{"compound": "gas-phase dissociation Ru(allyl)Cl(CO)2⁺ → Ru(allyl)Cl(CO) + CO⁺", "method": "ωB97M-V//ωB97X-D3(BJ)", "remark": "not checked against measurements", "fragmentation energy at 0 K [eV]": 7.13}
{"compound": "unimolecular decomposition GaCl2(NH2)⁻ → NH2 + GaCl2⁻ in vacuum", "method": "ωB97M-V//ωB97X-D3(BJ)", "remark": "not checked against measurements", "fragmentation energy at 0 K [eV]": 1.70}
{"compound": "gas-phase fragmentation of the SiH3(OCH2CF3)⁻ anion to H⁻ and neutral SiH2(OCH2CF3)", "method": "ωB97M-V//ωB97X-D3(BJ)", "remark": "not checked against measurements; the ion is at best metastable", "fragmentation energy at 0 K [eV]": 2.49}
{"compound": "gas-phase dissociation P(tBu)⁻ → P + tBu⁻", "method": "ωB97M-V//ωB97X-D3(BJ)", "remark": "not checked against measurements", "fragmentation energy at 0 K [eV]": 3.44}
{"compound": "unimolecular decomposition W(C2H4)(CO)5⁻ → C2H4 + W(CO)5⁻ in vacuum", "method": "ωB97M-V//ωB97X-D3(BJ)", "remark": "not checked against measurements; the ion is at best metastable", "fragmentation energy at 0 K [eV]": -0.30}
{"compound": "the gas-phase dissociation ZnEt(OiPr)⁺ → Zn(OiPr)⁺ + C2H5", "method": "ωB97M-V//ωB97X-D3(BJ)", "remark": "not checked against measurements", "fragmentation energy at 0 K [eV]": 2.30}
{"compound": "the gas-phase dissociation RhCp(SMe2)⁺ → Rh(SMe2)⁺ + Cp", "method": "ωB97M-V//ωB97X-D3(BJ)", "remark": "not checked against measurements", "fragmentation energy at 0 K [eV]": 3.46}
{"compound": "gas-phase dissociation InH3(SMe2)⁻ (in loosely held pieces) → InH3⁻ + Me2S", "method": "ωB97M-V//ωB97X-D3(BJ)", "remark": "not checked against measurements", "fragmentation energy at 0 K [eV]": 0.40}
{"compound": "the gas-phase dissociation HCl⁺ → Cl + H⁺", "method": "ωB97M-V//ωB97X-D3(BJ)", "remark": "not checked against measurements", "fragmentation energy at 0 K [eV]": 5.21}
{"compound": "gas-phase fragmentation of the RuF(CO)⁻ anion to F⁻ and neutral Ru(CO)", "method": "ωB97M-V//ωB97X-D3(BJ)", "remark": "not checked against measurements", "fragmentation energy at 0 K [eV]": 3.17}
{"compound": "unimolecular decomposition of isolated Ag(PF3)⁺ to PF3 and Ag⁺", "method": "ωB97M-V//ωB97X-D3(BJ)", "remark": "not checked against measurements", "fragmentation energy at 0 K [eV]": 1.02}
{"compound": "the gas-phase dissociation SiH3(tBu)⁺ → SiH2(tBu) + H⁺", "method": "ωB97M-V//ωB97X-D3(BJ)", "remark": "not checked against measurements", "fragmentation energy at 0 K [eV]": 8.46}
{"compound": "gas-phase dissociation Mn(allyl)2⁺ (rearranged) → Mn(allyl) + allyl⁺", "method": "ωB97M-V//ωB97X-D3(BJ)", "remark": "not checked against measurements", "fragmentation energy at 0 K [eV]": 4.28}
{"compound": "gas-phase fragmentation of the SnFI2⁻ anion to I⁻ and neutral SnFI", "method": "ωB97M-V//ωB97X-D3(BJ)", "remark": "not checked against measurements", "fragmentation energy at 0 K [eV]": 1.79}
{"compound": "gas-phase dissociation SiF2(NEtMe)⁺ → SiF2 + NEtMe⁺ (rearranged)", "method": "ωB97M-V//ωB97X-D3(BJ)", "remark": "not checked against measurements", "fragmentation energy at 0 K [eV]": 0.10}
{"compound": "gas-phase dissociation BMe3(NCMe)⁺ → BMe2(NCMe) + CH3⁺", "system": "NCMe: acetonitrile", "method": "ωB97M-V//ωB97X-D3(BJ)", "remark": "not checked against measurements", "fragmentation energy at 0 K [eV]": 4.29}
{"compound": "gas-phase dissociation GaMe(AsH3)⁻ → Ga(AsH3)⁻ + CH3", "method": "ωB97M-V//ωB97X-D3(BJ)", "remark": "not checked against measurements; more diffuse functions might bind the anion more; the ion is at best metastable", "fragmentation energy at 0 K [eV]": 2.27}
{"compound": "the gas-phase dissociation GeH(OMe)⁻ → Ge(OMe)⁻ + H", "method": "ωB97M-V//ωB97X-D3(BJ)", "remark": "not checked against measurements", "fragmentation energy at 0 K [eV]": 2.86}
{"compound": "fragmentation pathway [SnF3Br]⁺ → SnF3 + [Br]⁺ (gas phase)", "method": "ωB97M-V//ωB97X-D3(BJ)", "remark": "not checked against measurements", "fragmentation energy at 0 K [eV]": 3.11}
{"compound": "gas-phase fragmentation of the RhBr(CO)⁻ anion to Br⁻ and neutral Rh(CO)", "method": "ωB97M-V//ωB97X-D3(BJ)", "remark": "not checked against measurements", "fragmentation energy at 0 K [eV]": 2.25}
{"compound": "gas-phase fragmentation of the CF3NO⁻ anion to F⁻ and neutral CF2NO", "system": "parent molecule: trifluoronitrosomethane", "method": "ωB97M-V//ωB97X-D3(BJ)", "remark": "not checked against measurements", "fragmentation energy at 0 K [eV]": 2.74}
{"compound": "the gas-phase dissociation B(SiMe3)Cl2⁺ → BCl2⁺ + SiMe3", "method": "ωB97M-V//ωB97X-D3(BJ)", "remark": "not checked against measurements", "fragmentation energy at 0 K [eV]": 2.35}
{"compound": "the gas-phase dissociation IrMe(CO)2⁻ → Ir(CO)2⁻ + CH3", "method": "ωB97M-V//ωB97X-D3(BJ)", "remark": "not checked against measurements; unsure, as CCSD(T) disagrees", "fragmentation energy at 0 K [eV]": 2.19}
{"compound": "gas-phase dissociation ZnEtPh⁺ → ZnPh⁺ + C2H5", "method": "ωB97M-V//ωB97X-D3(BJ)", "remark": "not checked against measurements", "fragmentation energy at 0 K [eV]": 1.56}